Formula & Symmetry & Functional & Mean atomic volume [Å³/atom] \\
\hline
LiZrCoSn & F-43m & DFT-r2SCAN & 15 \\